{"formula": "α-cristobalite SiO2(101) slab with single (Q3) silanols at a coverage of 4.9 nm⁻²", "case": "C atom (in C4H11N2Sb; bonded to 3 H and N; C-N 1.47 Å; one of 2 alike) of the adsorbed product of the step O-Sb(NMe2)2* + H → O-Sb(NMe2)(NMeCH2)* + H2 (earlier: Sb(NMe2)3 binds at O-H and loses NMe2 as HNMe2), θ = 0.61 nm⁻²", "xc": "r2SCAN ΔSCF on r2SCAN+rVV10 geometries", "remark": "its lab check passed, but had no case like this; the product may have lower forms; less sure, as electrons probably drifted into a level that the hole pulls down", "EB(C 1s) (adsorbate-free surface E_vac = 0, calibrated to one experimental line) [eV]": 291.22}
{"formula": "clean anatase TiO2(101)", "case": "C atom (bonded to H, O and 2 C) of intact adsorbed iPrOH, θ = 0.86 nm⁻²", "xc": "PBEsol ΔSCF on r2SCAN+rVV10 geometries", "EB(C 1s) (adsorbate-free surface E_vac = 0, calibrated to one experimental line) [eV]": 292.07}